Relaxed structures from a DFT study of these cases:
- an O vacancy with added S near the interface of amorphous HfO2 on amorphous SiO2
- an O vacancy near the interface of amorphous HfO2 on amorphous SiO2

They can include metastable forms and reference structures, such as a clean host or a free molecule. Learned potentials proposed many of the starting structures, and made any amorphous part.

A periodic cell (Hf40O149SSi35, charge +5, net moment 1 μB), relaxed in HSE06:
225
Lattice="11 0 0 0 11 0 0 0 24.3671" pbc="T T T"
Si 8.029 2.293 0.233
Hf 3.308 10.598 0.233
O 7.11 3.699 0.281
O 0.871 8.572 0.359
O 1.316 3.159 0.474
Hf 4.489 7.511 0.796
O 7.051 1.165 0.927
O 9.367 2.768 1.043
Hf 10.792 4.589 0.973
O 8.974 5.701 0.987
Hf 10.829 10.141 1.149
O 6.402 7.972 1.212
O 9.13 8.638 1.316
O 1.623 0.136 1.352
Hf 7.358 9.945 1.439
O 9.185 0.132 1.904
O 3.996 0.708 1.89
O 3.424 9.091 1.881
Hf 2.316 2.029 1.959
O 0.701 5.885 2.198
O 4.264 3.155 2.269
O 3.582 6.563 2.344
Hf 7.929 4.789 2.434
Hf 5.763 1.776 2.527
O 0.308 8.981 2.849
O 5.914 10.624 2.848
O 7.496 2.865 2.945
O 0.377 1.672 3.009
O 9.848 4.139 3.039
Hf 9.367 1.842 3.052
Hf 1.835 7.59 3.08
O 1.895 3.596 3.286
O 6.002 5.197 3.268
O 7.777 9.15 3.286
Hf 3.904 4.806 3.374
Hf 9.506 8.161 3.431
Hf 3.785 10.331 3.483
O 8.299 6.39 3.686
O 2.848 1.068 4.171
Hf 0.365 5.032 4.175
O 8.388 0.547 4.358
O 2.296 5.894 4.401
O 0.124 7.068 4.431
O 2.837 8.705 4.444
O 5.673 1.501 4.497
Hf 6.828 10.099 4.763
Hf 1.171 2.088 4.875
Hf 6.621 6.201 4.952
O 9.956 2.459 5.238
O 3.957 3.714 5.186
O 4.803 10.123 5.183
O 6.281 8.146 5.274
O 9.453 8.856 5.314
O 0.304 0.284 5.449
O 4.612 6.185 5.419
O 1.288 3.958 5.749
O 10.09 5.305 5.809
Hf 4.365 1.827 5.887
Hf 9.306 0.574 6.127
O 7.38 4.786 6.105
Hf 4.287 8.258 6.107
Hf 2.922 5.127 6.263
Hf 10.316 7.328 6.392
Hf 8.999 3.83 6.606
O 7.453 10.729 6.643
O 2.293 1.58 6.687
Hf 1.248 10.457 6.981
O 2.9 6.944 7.143
O 0.706 8.546 7.234
O 5.619 2.739 7.31
O 8.576 7.175 7.323
O 3.06 9.671 7.252
O 4.799 0.487 7.391
O 8.452 1.976 7.398
O 5.294 8.118 7.814
O 10.303 10.733 7.761
Hf 6.662 0.971 8.05
O 3.21 3.949 7.995
O 0.395 6.187 8.024
O 0.134 3.208 8.202
Hf 1.907 2.432 8.532
O 8.85 4.439 8.567
Hf 7.861 6.266 8.823
Hf 1.829 7.545 8.761
O 1.619 0.329 8.88
Hf 5.06 3.708 9.002
O 5.938 5.515 9.021
Hf 3.809 10.632 8.96
Hf 10.789 4.832 9.397
O 5.849 10.583 9.432
O 8.319 0.337 9.573
O 3.746 1.787 9.555
Hf 5.025 7.486 9.595
O 3.373 8.742 9.63
O 6.624 2.519 9.66
Hf 10.452 10.606 9.694
O 3.419 6.22 9.789
O 7.08 7.783 9.894
O 0.629 8.898 9.911
Hf 8.551 2.312 10.238
O 9.392 6.352 10.17
O 1.443 3.681 10.439
O 0.998 6.313 10.536
O 10.531 1.329 10.648
Hf 7.279 9.711 10.561
O 9.296 9.276 10.746
O 9.809 3.764 10.913
O 4.169 3.863 10.986
Hf 10.515 7.696 11.083
Hf 2.661 5.235 11.273
O 3.821 10.86 11.314
O 5.32 8.643 11.412
Hf 4.021 1.911 11.605
Hf 0.23 2.753 11.951
O 8.136 2.091 12.125
Si 4.244 9.579 12.203
O 7.241 10.681 12.218
O 2.202 1.938 12.485
O 7.165 4.878 12.626
O 5.595 1.731 12.7
S 8.562 5.199 12.779
Si 7.082 1.127 12.901
O 3.221 6.035 12.963
O 10.768 7.535 12.981
O 3.01 8.86 12.969
O 0.463 4.41 13.171
O 7.569 8.123 13.26
O 5.196 9.951 13.519
O 0.019 1.757 13.65
Si 6.11 8.681 13.821
O 1.523 10.679 13.835
Si 1.519 1.264 13.891
O 5.261 7.364 14.084
Si 4.136 6.187 14.276
O 9.092 4.546 14.357
Si 2.347 9.406 14.364
O 7.424 0.911 14.47
O 4.787 4.722 14.527
Si 10.889 4.622 14.649
Si 0.01 7.595 14.561
Si 8.204 8.003 14.779
O 2.47 1.819 15.021
O 1.314 8.365 14.978
O 9.691 8.365 15.141
O 0.068 6.115 15.168
O 7.155 9.272 15.235
O 7.735 6.569 15.323
O 3.338 9.765 15.571
Si 8.072 5.032 15.677
O 3.389 6.581 15.657
Si 7.582 10.945 15.721
O 0.197 3.604 15.805
O 6.857 4.036 15.832
Si 5.232 4.023 15.925
O 4.681 2.529 16.106
O 9.059 10.997 16.322
Si 3.19 2.027 16.456
O 9.12 4.913 16.84
O 6.525 0.217 16.862
O 0.224 1.331 17.028
Si 4.055 6.363 17.134
Si 0.671 2.893 17.196
O 2.269 3.088 17.248
O 4.646 4.856 17.171
Si 3.302 10.107 17.164
O 3.143 0.689 17.313
O 5.354 7.307 17.288
Si 9.875 0.626 17.592
O 4.679 9.724 17.856
O 2.25 9.237 18
Si 6.115 10.319 18.146
O 7.538 6.409 18.205
Si 8.879 5.576 18.307
O 3.007 6.701 18.288
O 7.052 9.004 18.343
O 9.047 1.802 18.37
O 10.107 6.559 18.54
Si 6.422 7.506 18.487
O 0.033 3.455 18.565
O 10.158 10.449 18.638
Si 2.513 8.039 19.073
Si 9.635 3.027 19.278
O 8.672 4.322 19.276
O 6.095 0.262 19.417
O 1.099 7.774 19.708
Si 10.628 7.239 19.898
O 5.838 7.219 19.952
Si 9.814 10.11 20.188
O 3.545 8.383 20.287
O 9.722 8.508 20.332
O 8.399 10.733 20.628
Si 6.985 0.493 20.722
O 7.175 2.081 20.87
O 9.719 2.649 20.854
O 10.586 6.061 21.007
Si 4.697 7.527 21.052
O 10.991 10.766 21.088
O 4.052 6.154 21.615
Si 8.36 2.745 21.733
O 6.17 10.924 21.988
O 7.954 4.235 22.201
O 5.439 8.389 22.237
O 1.238 7.402 22.427
Si 0.55 0.24 22.512
O 1.145 1.76 22.482
Si 10.885 6.47 22.536
O 2.758 3.966 22.712
O 5.338 4.125 22.715
Si 3.994 5.042 22.804
O 1.846 10.194 22.875
O 9.657 7.362 23.042
Si 6.118 9.67 22.968
O 8.455 1.889 23.112
Si 6.774 4.588 23.251
Si 2.097 2.678 23.422
Si 1.722 8.567 23.383
O 0.096 5.235 23.541
O 6.809 6.128 23.626
O 7.55 9.322 23.672
O 10.551 10.965 23.719
O 3.284 8.528 23.806
O 3.138 1.647 24.143
O 4.016 5.848 24.199
Hf 8.208 7.383 24.288
O 5.285 10.119 24.311

A periodic cell (Hf40O149SSi35, charge +6), relaxed in HSE06:
225
Lattice="11 0 0 0 11 0 0 0 24.3671" pbc="T T T"
Si 8.007 2.271 0.206
O 7.104 3.684 0.289
O 0.845 8.539 0.34
Hf 3.276 10.569 0.252
O 1.277 3.146 0.47
Hf 4.468 7.478 0.785
O 7.032 1.149 0.927
Hf 10.763 4.603 0.931
O 9.347 2.736 1.031
O 8.948 5.711 1.022
Hf 10.802 10.1 1.117
O 6.373 7.944 1.2
O 9.11 8.603 1.283
O 1.581 0.124 1.352
Hf 7.319 9.91 1.412
O 9.157 0.095 1.889
O 3.951 0.686 1.942
Hf 2.274 2.017 1.933
O 3.39 9.07 1.915
O 0.698 5.857 2.189
O 4.247 3.142 2.273
O 3.606 6.534 2.37
Hf 5.742 1.753 2.532
Hf 7.911 4.755 2.461
O 0.282 8.942 2.834
O 5.914 10.604 2.887
O 0.344 1.632 3.043
Hf 9.339 1.795 2.997
O 7.482 2.829 2.963
O 9.834 4.106 3.037
Hf 1.835 7.579 3.079
O 7.749 9.076 3.241
O 1.871 3.54 3.314
Hf 3.922 4.779 3.393
O 6.018 5.092 3.431
Hf 9.479 8.084 3.365
Hf 3.805 10.299 3.521
O 8.279 6.304 3.774
Hf 0.338 5.017 4.162
O 2.838 0.994 4.312
O 8.382 0.518 4.359
O 2.294 5.868 4.401
O 0.116 7.052 4.402
O 5.603 1.516 4.508
O 2.853 8.668 4.475
Hf 6.884 9.993 4.772
Hf 1.142 2.077 4.879
Hf 6.676 6.101 5.126
O 3.896 3.695 5.221
O 4.857 10.03 5.214
O 6.333 8.035 5.319
O 9.33 8.788 5.253
O 9.945 2.495 5.353
O 0.238 0.276 5.48
O 4.639 6.131 5.512
O 1.245 3.952 5.752
O 10.072 5.331 5.832
Hf 4.292 1.813 5.882
Hf 9.247 0.64 6.133
Hf 4.306 8.185 6.09
Hf 2.864 5.125 6.266
Hf 10.288 7.376 6.355
O 7.536 5.053 6.657
O 7.416 10.753 6.656
O 2.185 1.587 6.772
Hf 9.21 3.829 6.845
Hf 1.167 10.531 7.049
O 2.859 6.973 7.081
O 0.651 8.602 7.158
O 5.531 2.75 7.34
O 4.7 0.478 7.415
O 8.347 2.042 7.396
O 8.729 7.346 7.542
O 2.921 9.594 7.493
O 5.264 8.065 7.824
O 10.232 10.798 7.804
Hf 6.588 1.003 8.029
O 3.123 3.973 8.035
O 0.472 6.228 8.031
O 0.036 3.39 8.139
Hf 1.804 2.502 8.566
Hf 1.907 7.753 8.671
Hf 7.841 6.232 8.789
O 8.847 4.334 8.947
O 1.46 0.453 8.984
Hf 4.964 3.737 9.026
O 5.904 5.511 9.102
Hf 3.803 10.669 9.057
Hf 10.838 5.043 9.418
O 5.84 10.539 9.398
O 8.279 0.482 9.596
O 3.629 1.799 9.614
Hf 5.043 7.452 9.607
O 6.468 2.493 9.712
Hf 10.466 10.827 9.726
O 3.408 6.239 9.75
O 3.442 8.766 9.782
O 0.628 9.058 9.829
O 7.084 7.805 9.915
O 9.427 6.443 10.169
Hf 8.371 2.433 10.309
O 1.287 3.792 10.461
O 1.008 6.453 10.527
Hf 7.362 9.79 10.5
O 10.394 1.694 10.577
O 9.36 9.484 10.82
O 4.074 3.879 11.015
Hf 10.559 7.851 11.051
Hf 2.596 5.308 11.258
O 3.921 10.872 11.371
O 9.549 4.064 11.564
O 5.266 8.449 11.596
Hf 3.981 1.952 11.688
Hf 0.246 2.793 12.108
O 6.998 10.7 12.123
O 8.002 2.054 12.154
O 7.424 4.958 12.242
Si 4.171 9.581 12.299
S 8.822 5.162 12.417
O 2.125 1.886 12.514
O 5.497 1.735 12.844
O 10.955 7.568 12.89
O 2.845 8.935 12.922
Si 6.979 1.079 12.98
O 3.044 6.031 12.981
O 0.598 4.422 13.223
Si 5.938 8.23 13.177
O 7.547 8.191 13.22
O 5.175 9.602 13.608
O 5.371 6.866 13.736
O 10.993 1.815 13.756
O 1.331 10.672 13.866
Si 1.477 1.243 13.997
O 9.188 4.496 14.21
Si 4.074 6 14.213
Si 2.232 9.43 14.371
O 7.442 0.823 14.484
O 4.509 4.46 14.453
Si 0.019 7.596 14.499
Si 10.904 4.629 14.677
Si 8.141 8.12 14.785
O 9.696 8.38 14.933
O 2.519 1.774 15.046
O 1.317 8.322 15.028
O 0.037 6.135 15.138
O 7.767 6.588 15.168
O 6.842 4.054 15.471
Si 8.087 5.039 15.458
O 7.448 9.358 15.515
O 3.259 9.913 15.471
O 3.559 6.62 15.605
Si 5.255 3.929 15.81
Si 7.83 10.939 15.782
O 0.284 3.657 15.851
O 4.769 2.436 16.141
O 9.374 0.194 16.163
Si 3.253 2.002 16.498
O 9.044 4.886 16.706
O 4.823 4.859 17.048
O 7.027 0.351 17.098
O 0.426 1.406 17.121
Si 4.141 6.325 17.111
Si 3.437 10.136 17.07
O 2.403 3.159 17.236
Si 0.799 2.982 17.253
O 3.148 0.685 17.379
O 4.958 9.884 17.378
O 5.317 7.352 17.464
Si 10.027 0.706 17.558
O 2.533 9.149 17.936
O 7.581 6.449 18.128
Si 6.267 10.365 18.119
Si 8.899 5.582 18.177
O 2.993 6.54 18.211
O 9.197 1.868 18.348
O 10.16 6.537 18.415
O 7.068 9.003 18.498
O 0.146 3.556 18.61
Si 6.477 7.5 18.574
O 10.193 10.479 18.58
Si 2.606 7.923 18.988
O 8.728 4.363 19.197
Si 9.722 3.098 19.268
O 5.973 0.189 19.457
O 1.153 7.779 19.59
Si 10.678 7.232 19.773
O 5.984 7.108 20.06
Si 9.81 10.104 20.11
O 3.651 8.254 20.194
O 9.768 8.496 20.222
O 8.378 10.706 20.546
Si 6.958 0.46 20.689
O 7.18 2.049 20.821
O 9.723 2.71 20.849
O 10.623 6.072 20.915
Si 4.763 7.449 21.056
O 10.957 10.752 21.069
O 4.07 6.109 21.64
Si 8.342 2.737 21.691
O 6.195 10.923 22.009
O 7.907 4.216 22.181
O 5.408 8.374 22.262
O 1.217 7.405 22.389
Si 0.521 0.214 22.487
O 1.124 1.732 22.481
Si 10.864 6.465 22.454
O 2.727 3.941 22.718
O 5.304 4.065 22.76
Si 3.974 5 22.82
O 1.828 10.179 22.875
O 9.611 7.324 22.971
Si 6.093 9.663 22.966
O 8.432 1.884 23.085
Si 6.746 4.554 23.249
Si 2.067 2.652 23.417
Si 1.701 8.55 23.363
O 0.059 5.245 23.501
O 6.774 6.096 23.63
O 7.524 9.301 23.679
O 10.527 10.936 23.703
O 3.256 8.514 23.826
O 3.103 1.633 24.176
O 3.979 5.812 24.217
Hf 8.184 7.358 24.238
O 5.263 10.114 24.323
